Calculated properties

We ran DFT (PBEsol) on Cs₂HgPo₂ [C2/m] (+0.5% [001] uniaxial strain) and found that its longest Po bond length in the first coordination shell is 2.715 Å and its average Poisson strain is -0.323 %.